Compound; Symmetry; Theory; c-axis electron effective mass [mₑ]; Electron effective mass along the b axis [mₑ]; Electron effective mass along the a axis [mₑ]
La₂AgSbS₅; Cmc2₁; r2SCAN; 0.41; 0.53; 0.76